Calculated properties

perovskite CaTiO3 with 2 La for Ca and 2 Al for Ti in 8 formula units, one quasi-random cell, stress-free, space group P1, pseudocubic axes a ≤ b ≤ c by PBEsol on r²SCAN+rVV10 geometries (remark: not checked against measurements) => average titanium Born charge along a 6.24 e, mean Born effective charge Z*_bb of Ti 6.23 e, average Born effective charge of Ti along the c axis 6.63 e, average aluminum Born charge along a 3.85 e, mean Born effective charge Z*_bb of Al 3.84 e, average Born effective charge of Al along the c axis 2.97 e
r-TiO₂ (rutile phase), (100) film at 0% biaxial strain, space group P42/mnm, the ideal rutile cell's axes by PBEsol on r²SCAN+rVV10 geometries (remark: not checked against measurements) => average titanium Born charge along a 6.28 e, mean Born effective charge Z*_bb of Ti 6.29 e, average Born effective charge of Ti along the c axis 7.65 e, average oxygen Born charge along a -3.14 e, mean Born effective charge Z*_bb of O -3.14 e, average Born effective charge of O along the c axis -3.83 e
rutile-based superlattice of TiO₂ and ZrO₂ layered parallel to the (100) plane, layers 3 and 1 cation planes thick, unstressed P2 cell, in the ideal rutile frame by PBEsol on r²SCAN+rVV10 geometries (remark: not checked against measurements) => average titanium Born charge along a 5.81 e, mean Born effective charge Z*_bb of Ti 6.11 e, average Born effective charge of Ti along the c axis 6.94 e, average zirconium Born charge along a 6.70 e, mean Born effective charge Z*_bb of Zr 5.93 e, average Born effective charge of Zr along the c axis 6.40 e
4-formula-unit SrTiO₃ perovskite supercell with 1 Hf substituted for Ti, stress-free, space group P1, pseudocubic axes a ≤ b ≤ c by PBEsol on r²SCAN+rVV10 geometries (remark: not checked against measurements; its symmetry isn't settled) => average titanium Born charge along a 6.78 e, mean Born effective charge Z*_bb of Ti 6.78 e, average Born effective charge of Ti along the c axis 6.26 e, average oxygen Born charge along a -3.06 e, mean Born effective charge Z*_bb of O -3.06 e, average Born effective charge of O along the c axis -2.98 e
rutile cell of 8 TiO₂ formula units in which 1 Al and 1 Ta occupy Ti sites, lowest-energy arrangement considered, 0% biaxial epitaxial strain, (110) film, space group Cm, No. 8, ideal rutile axes ordered a ≤ b by PBEsol on r²SCAN+rVV10 geometries (remark: not checked against measurements; for one orientation of the dopants) => average titanium Born charge along a 5.95 e, mean Born effective charge Z*_bb of Ti 5.95 e, average Born effective charge of Ti along the c axis 6.94 e, average aluminum Born charge along a 3.60 e, mean Born effective charge Z*_bb of Al 3.60 e, average Born effective charge of Al along the c axis 4.21 e
rutile TiO₂ supercell (8 formula units) with 1 Si substituting for Ti, (001) layer, +2% equibiaxial strain, C2 space group, rutile aristotype axes a ≤ b by PBEsol on r²SCAN+rVV10 geometries (remark: not checked against measurements) => average titanium Born charge along a 5.53 e, mean Born effective charge Z*_bb of Ti 5.53 e, average Born effective charge of Ti along the c axis 7.20 e, average silicon Born charge along a 4.51 e, mean Born effective charge Z*_bb of Si 4.51 e, average Born effective charge of Si along the c axis 5.42 e
r-TiO₂ (rutile phase), (100) film strained 25% of the way to the lattice of IrO2, space group P42/mnm, the ideal rutile cell's axes by PBEsol on r²SCAN+rVV10 geometries (remark: not checked against measurements; its symmetry isn't settled) => average titanium Born charge along a 6.41 e, mean Born effective charge Z*_bb of Ti 6.41 e, average Born effective charge of Ti along the c axis 7.62 e, average oxygen Born charge along a -3.21 e, mean Born effective charge Z*_bb of O -3.21 e, average Born effective charge of O along the c axis -3.81 e
8-formula-unit SrTiO₃ perovskite supercell with 4 Ca substituted for Sr, (111)-oriented film, 0% biaxial epitaxial strain, one SQS supercell, P1 symmetry, a_pc ≤ b_pc ≤ c_pc by PBEsol on r²SCAN+rVV10 geometries (remark: not checked against measurements) => average titanium Born charge along a 6.87 e, mean Born effective charge Z*_bb of Ti 6.82 e, average Born effective charge of Ti along the c axis 5.96 e, average oxygen Born charge along a -3.13 e, mean Born effective charge Z*_bb of O -3.12 e, average Born effective charge of O along the c axis -2.84 e
anatase polymorph of TiO₂ with 1 O-site vacancy and substitution of 1 Ti by Ca per 12 formula units, most stable configuration found, fully relaxed cell, Cm symmetry, parent anatase axes a ≤ b by PBEsol on r²SCAN+rVV10 geometries (remark: not checked against measurements) => average titanium Born charge along a 5.84 e, mean Born effective charge Z*_bb of Ti 6.16 e, average Born effective charge of Ti along the c axis 5.54 e, average calcium Born charge along a 2.20 e, mean Born effective charge Z*_bb of Ca 2.91 e, average Born effective charge of Ca along the c axis 2.58 e
anatase TiO2 with 1 Ce for Ti in 16 formula units, stress-free, space group C2, the ideal anatase cell's axes a ≤ b by PBEsol on r²SCAN+rVV10 geometries (remark: not checked against measurements) => average titanium Born charge along a 6.47 e, mean Born effective charge Z*_bb of Ti 6.47 e, average Born effective charge of Ti along the c axis 5.64 e, average cerium Born charge along a 5.94 e, mean Born effective charge Z*_bb of Ce 5.94 e, average Born effective charge of Ce along the c axis 6.05 e
rutile-based superlattice of TiO₂ and SiO₂ layered parallel to the (100) plane, 3 + 1 cation layers per period, relaxed at zero stress, P2/m, referred to the ideal rutile unit cell axes by PBEsol on r²SCAN+rVV10 geometries (remark: not checked against measurements) => average titanium Born charge along a 5.24 e, mean Born effective charge Z*_bb of Ti 5.36 e, average Born effective charge of Ti along the c axis 7.63 e, average silicon Born charge along a 5.80 e, mean Born effective charge Z*_bb of Si 5.23 e, average Born effective charge of Si along the c axis 4.24 e
rutile cell of 8 TiO₂ formula units with 2 Ti replaced with Y and 1 O atom removed, (001) film held at 0% biaxial epitaxial strain, most favorable configuration found, Imm2 (No. 44), ideal rutile coordinate system with a ≤ b by PBEsol on r²SCAN+rVV10 geometries (remark: not checked against measurements) => average titanium Born charge along a 5.16 e, mean Born effective charge Z*_bb of Ti 5.16 e, average Born effective charge of Ti along the c axis 5.91 e, average yttrium Born charge along a 4.06 e, mean Born effective charge Z*_bb of Y 4.06 e, average Born effective charge of Y along the c axis 4.74 e
rutile TiO2 with 1 Al for Ti and 1 Ta for Ti in 8 formula units, lowest arrangement found, (101) film clamped to the lattice of MoO2, space group P1, the ideal rutile cell's axes by PBEsol on r²SCAN+rVV10 geometries (remark: not checked against measurements; for one orientation of the dopants) => average titanium Born charge along a 5.08 e, mean Born effective charge Z*_bb of Ti 5.36 e, average Born effective charge of Ti along the c axis 6.82 e, average aluminum Born charge along a 3.42 e, mean Born effective charge Z*_bb of Al 3.71 e, average Born effective charge of Al along the c axis 4.29 e
rutile cell of 16 TiO₂ formula units with 1 Ti replaced with Ba and 1 O atom removed, minimum-energy configuration among those examined, no residual stress, sp. gr. P1, rutile parent-cell axes (a ≤ b) by PBEsol on r²SCAN+rVV10 geometries (remark: not checked against measurements; the rutile cell is partly reconstructed; the rutile cell can't hold a distortion that may lower it) => average titanium Born charge along a 5.37 e, mean Born effective charge Z*_bb of Ti 5.60 e, average Born effective charge of Ti along the c axis 6.46 e, average barium Born charge along a 2.94 e, mean Born effective charge Z*_bb of Ba 2.88 e, average Born effective charge of Ba along the c axis 3.26 e
anatase TiO2 with 2 La for Ti and 2 F for O in 8 formula units, lowest arrangement found, stress-free, space group P-1, the ideal anatase cell's axes a ≤ b by PBEsol on r²SCAN+rVV10 geometries (remark: not checked against measurements; the anatase cell is partly reconstructed) => average titanium Born charge along a 5.66 e, mean Born effective charge Z*_bb of Ti 6.03 e, average Born effective charge of Ti along the c axis 5.57 e, average lanthanum Born charge along a 4.12 e, mean Born effective charge Z*_bb of La 4.46 e, average Born effective charge of La along the c axis 4.55 e
perovskite SrTiO3 with 1 Ba for Sr in 4 formula units, (001) film at +3% biaxial strain, space group Pmm2, pseudocubic axes a ≤ b by PBEsol on r²SCAN+rVV10 geometries (remark: not checked against measurements; for one orientation of the dopants; its symmetry isn't settled) => average titanium Born charge along a 5.66 e, mean Born effective charge Z*_bb of Ti 5.66 e, average Born effective charge of Ti along the c axis 6.95 e, average oxygen Born charge along a -2.77 e, mean Born effective charge Z*_bb of O -2.77 e, average Born effective charge of O along the c axis -3.17 e
perovskite CaTiO3 with 2 Zr for Ti in 8 formula units, one quasi-random cell, stress-free, space group P21, pseudocubic axes a ≤ b ≤ c by PBEsol on r²SCAN+rVV10 geometries (remark: not checked against measurements; functionals give different space groups) => average titanium Born charge along a 6.57 e, mean Born effective charge Z*_bb of Ti 6.40 e, average Born effective charge of Ti along the c axis 6.32 e, average oxygen Born charge along a -2.99 e, mean Born effective charge Z*_bb of O -2.95 e, average Born effective charge of O along the c axis -2.87 e
rutile-based superlattice of TiO₂ and SnO₂ layered parallel to the (001) plane, 5 and 1 cation planes in turn, stress-free, space group Cmcm, the ideal rutile cell's axes a ≤ b by PBEsol on r²SCAN+rVV10 geometries (remark: not checked against measurements; the rutile cell can't hold a distortion that may lower it) => average titanium Born charge along a 6.07 e, mean Born effective charge Z*_bb of Ti 6.07 e, average Born effective charge of Ti along the c axis 7.20 e, average tin Born charge along a 4.63 e, mean Born effective charge Z*_bb of Sn 4.63 e, average Born effective charge of Sn along the c axis 5.54 e
rutile-based superlattice of TiO₂ and SiO₂ layered parallel to the (100) plane, 7 + 1 cation layers per period, relaxed at zero stress, P2/m, referred to the ideal rutile unit cell axes by PBEsol on r²SCAN+rVV10 geometries (remark: not checked against measurements) => average titanium Born charge along a 5.70 e, mean Born effective charge Z*_bb of Ti 5.76 e, average Born effective charge of Ti along the c axis 7.63 e, average silicon Born charge along a 6.28 e, mean Born effective charge Z*_bb of Si 5.31 e, average Born effective charge of Si along the c axis 4.27 e
rutile TiO₂ supercell (8 formula units) with 1 Zr substituting for Ti, 0% biaxially strained (001) layer, C2/m symmetry, axes in the ideal rutile setting, a ≤ b by PBEsol on r²SCAN+rVV10 geometries (remark: not checked against measurements) => average titanium Born charge along a 5.99 e, mean Born effective charge Z*_bb of Ti 5.99 e, average Born effective charge of Ti along the c axis 7.37 e, average zirconium Born charge along a 6.01 e, mean Born effective charge Z*_bb of Zr 6.01 e, average Born effective charge of Zr along the c axis 7.17 e
rutile-type TiO₂ with 2 substitutional Sr on the Ti sublattice and 2 vacancies on the O sublattice per 8-formula-unit cell, minimum-energy configuration among those examined, no residual stress, sp. gr. P1, rutile parent-cell axes (a ≤ b) by PBEsol on r²SCAN+rVV10 geometries (remark: not checked against measurements; the rutile cell is probably only metastable; the rutile cell is partly reconstructed; functionals give different forms of the rutile cell) => average titanium Born charge along a 4.34 e, mean Born effective charge Z*_bb of Ti 4.98 e, average Born effective charge of Ti along the c axis 5.23 e, average strontium Born charge along a 2.78 e, mean Born effective charge Z*_bb of Sr 2.62 e, average Born effective charge of Sr along the c axis 2.55 e
a (111) superlattice of perovskite SrTiO3 and LaScO3, 2 and 2 cation planes in turn, stress-free, space group P1, pseudocubic axes a ≤ b ≤ c by PBEsol on r²SCAN+rVV10 geometries (remark: not checked against measurements) => average titanium Born charge along a 6.07 e, mean Born effective charge Z*_bb of Ti 6.08 e, average Born effective charge of Ti along the c axis 6.03 e, average scandium Born charge along a 4.46 e, mean Born effective charge Z*_bb of Sc 4.42 e, average Born effective charge of Sc along the c axis 4.52 e
anatase-type TiO₂ with Ti-site co-doping by 1 Al and 1 Ta per 16 formula units, energetically preferred among the configurations studied, free of stress, space group No. 25 (Pmm2), a ≤ b (ideal anatase host axes) by PBEsol on r²SCAN+rVV10 geometries (remark: not checked against measurements) => average titanium Born charge along a 6.49 e, mean Born effective charge Z*_bb of Ti 6.40 e, average Born effective charge of Ti along the c axis 5.55 e, average aluminum Born charge along a 3.64 e, mean Born effective charge Z*_bb of Al 3.70 e, average Born effective charge of Al along the c axis 3.67 e
anatase TiO2 with 3 Sc for Ti and 1 interstitial Sc in 12 formula units, lowest arrangement found, stress-free, space group P1, the ideal anatase cell's axes a ≤ b by PBEsol on r²SCAN+rVV10 geometries (remark: not checked against measurements) => average titanium Born charge along a 5.96 e, mean Born effective charge Z*_bb of Ti 5.57 e, average Born effective charge of Ti along the c axis 5.21 e, average scandium Born charge along a 4.10 e, mean Born effective charge Z*_bb of Sc 4.06 e, average Born effective charge of Sc along the c axis 4.03 e
rutile TiO₂ supercell (8 formula units) with 1 Hf substituting for Ti, (110)-oriented film, in-plane lattice fixed to that of SnO₂, space group Cm (No. 8), axes as in undistorted rutile, chosen so that a ≤ b by PBEsol on r²SCAN+rVV10 geometries (remark: not checked against measurements; functionals give different space groups; for one orientation of the dopants) => average titanium Born charge along a 5.64 e, mean Born effective charge Z*_bb of Ti 5.64 e, average Born effective charge of Ti along the c axis 6.28 e, average hafnium Born charge along a 5.90 e, mean Born effective charge Z*_bb of Hf 5.90 e, average Born effective charge of Hf along the c axis 7.24 e
rutile TiO2 with 2 In for Ti and 2 interstitial Li in 8 formula units, lowest arrangement found, stress-free, space group C2, the ideal rutile cell's axes a ≤ b by PBEsol on r²SCAN+rVV10 geometries (remark: not checked against measurements) => average titanium Born charge along a 5.19 e, mean Born effective charge Z*_bb of Ti 5.45 e, average Born effective charge of Ti along the c axis 6.49 e, average indium Born charge along a 3.69 e, mean Born effective charge Z*_bb of In 3.65 e, average Born effective charge of In along the c axis 3.89 e
rutile-based superlattice of TiO₂ and HfO₂ layered parallel to the (110) plane, period: 2 + 2 cation planes, stress: 0, space group: P-1, axes: ideal rutile, a ≤ b by PBEsol on r²SCAN+rVV10 geometries (remark: not checked against measurements) => average titanium Born charge along a 5.01 e, mean Born effective charge Z*_bb of Ti 4.90 e, average Born effective charge of Ti along the c axis 6.75 e, average hafnium Born charge along a 5.80 e, mean Born effective charge Z*_bb of Hf 5.85 e, average Born effective charge of Hf along the c axis 6.20 e
8-formula-unit CaTiO₃ perovskite supercell with 3 Sn substituted for Ti, stress-free P1 structure, one SQS configuration, axes of the pseudocubic cell with a ≤ b ≤ c by PBEsol on r²SCAN+rVV10 geometries (remark: not checked against measurements) => average titanium Born charge along a 6.46 e, mean Born effective charge Z*_bb of Ti 6.39 e, average Born effective charge of Ti along the c axis 5.86 e, average oxygen Born charge along a -2.70 e, mean Born effective charge Z*_bb of O -2.71 e, average Born effective charge of O along the c axis -2.68 e
8-formula-unit anatase TiO₂ cell containing 1 Zn_Ti and 2 F_O, lowest-energy config. found, stress = 0, SG P-42m, ideal anatase axes, a ≤ b by PBEsol on r²SCAN+rVV10 geometries (remark: not checked against measurements) => average titanium Born charge along a 5.94 e, mean Born effective charge Z*_bb of Ti 5.94 e, average Born effective charge of Ti along the c axis 5.70 e, average zinc Born charge along a 2.89 e, mean Born effective charge Z*_bb of Zn 2.89 e, average Born effective charge of Zn along the c axis 2.43 e
anatase-type TiO₂ with Ti-site co-doping by 1 Ga and 1 Ta per 8 formula units, lowest-energy config. found, stress = 0, SG P-42m, ideal anatase axes, a ≤ b by PBEsol on r²SCAN+rVV10 geometries (remark: not checked against measurements) => average titanium Born charge along a 6.54 e, mean Born effective charge Z*_bb of Ti 6.54 e, average Born effective charge of Ti along the c axis 5.38 e, average gallium Born charge along a 3.82 e, mean Born effective charge Z*_bb of Ga 3.82 e, average Born effective charge of Ga along the c axis 4.09 e
Ruddlesden-Popper Sr3Ti2O7 with 1 Pb for Sr in 2 formula units, stress-free, space group P1, the ideal Ruddlesden-Popper cell's axes a ≤ b by PBEsol on r²SCAN+rVV10 geometries (remark: not checked against measurements) => average titanium Born charge along a 7.10 e, mean Born effective charge Z*_bb of Ti 6.94 e, average Born effective charge of Ti along the c axis 6.02 e, average oxygen Born charge along a -3.15 e, mean Born effective charge Z*_bb of O -3.10 e, average Born effective charge of O along the c axis -2.95 e
anatase-type TiO₂ with Ti-site co-doping by 1 Zn and 2 Sb per 8 formula units, lowest-energy configuration found, zero stress, space group P2, axes of the ideal anatase cell with a ≤ b by PBEsol on r²SCAN+rVV10 geometries (remark: not checked against measurements) => average titanium Born charge along a 5.72 e, mean Born effective charge Z*_bb of Ti 5.72 e, average Born effective charge of Ti along the c axis 5.15 e, average antimony Born charge along a 5.75 e, mean Born effective charge Z*_bb of Sb 5.75 e, average Born effective charge of Sb along the c axis 4.95 e